Computed values

| compound | space group | case | theory | remark | result |
|---|---|---|---|---|---|
| tetragonal Ti4Fe5Ga(101) slab | P4/mmm, no. 123 | slab thickness = 11.4 Å | r2SCAN+rVV10 | doubtful: the run may have ended in a false, metastable or unconverged electronic or spin state | magnetic moment per atom 0.4 Bohr magnetons per atom |
| NdCoAsO | P4/nmm | (101) surface, 3.5 Å film | PBEsol | - | mean density of states in a window of roughly ±0.2 eV centred on EF 1.287 states/eV per atom; maximum site-projected spin moment 2.971 μB |
| α-CaB2H8 | Fddd, no. 70 | - | GW (G0W0@HSE06) | - | calculated widest gap in the density of states around EF 8.687 eV; calculated E_LUMO − E_HOMO 8.687 eV |
| orthorhombic FeGeOS(010) slab | P212121, no. 19 | slab thickness = 3.6 Å | HISS | - | calculated energy gap 1.1 eV |
| orthorhombic Fe5Ga3 | Cmmm, no. 65 | - | PBEsol+DMFT | - | max. long-lived d moment (PM state) 1.736 μB; largest instantaneous d-shell moment m_inst 2.296 μB |
| monoclinic YSeO3F(001) slab | P21/c, no. 14 | slab thickness = 7.0 Å | vdW-DF3-opt2 | doubtful: it includes the strain energy of another functional's geometry | specific surface energy 0.7 J m-2 |
| rhombohedral Mg4PdPtCu6 | R-3m, no. 166 | - | vdW-DF2 | - | mean density of states in a window of roughly ±0.4 eV centred on EF 0.308 states/eV per atom |
| orthorhombic iridium monoboride(100) slab | Cmcm, no. 63 | slab thickness = 6.0 Å | r2SCAN | - | mean density of states in a window of roughly ±0.2 eV centred on EF 0.388 states/eV per atom |
| orthorhombic La4PtPd3 | Pmm2, no. 25 | - | PET-OMat-S (machine-learned potential) | - | bulk modulus B0 67 GPa |
| monoclinic V2Se3(010) slab | Cm, no. 8 | slab thickness = 5.2 Å | PBEsol | - | magnetic moment per atom 0.3 Bohr magnetons per atom |
| tetragonal MgLa2Al | P4/mmm, no. 123 | - | r2SCAN+D3(BJ)-ATM | - | mean density of states in a window of roughly ±0.2 eV centred on EF 0.837 states/eV per atom; mean Fermi velocity ⟨vF⟩ 2.706 10⁵ m/s |
| rhombohedral Mg4Rh2PtAu(10-10) slab | R-3m, no. 166 | slab thickness = 6.4 Å | BEEF-vdW | doubtful: it includes the strain energy of another functional's geometry | specific surface energy 1.5 J m-2 |
| orthorhombic Sc5Sb4Bi | Immm, no. 71 | Sb-site Sn (Sn_Sb) (site 2 of 2), 12.5% Sn substitution | r2SCAN | - | lattice constant a 4.173 Å; length of lattice vector b 5.909 Å; unit cell dimension c 20.93 Å; average distance from the dopant site to its 6 nearest neighbors 2.936 Å; volume change per atom 0.075 % |
| LaNiSiN | P4/nmm | (100) surface, 7.6 Å film | r2SCAN+rVV10 | - | specific surface energy 1.8 J m-2 |
| trigonal magnesium germanide | P31m, no. 157 | neutral interstitial H atom (H_i), Ge-rich case, periodic cell with 27 atoms | SCAN | doubtful: it includes the strain energy of another functional's geometry | ΔEf 0.3 eV |
| H-type lanthanum disilicate | - | neutral La-site vacancy (V_La) (site 1 of 4), simulation box of 44 atoms | HSE06 | - | calculated widest gap in the density of states around EF 4.423 eV; calculated E_LUMO − E_HOMO 0.172 eV; M_tot per cell 3 μB; maximum site-projected spin moment 0.660 μB |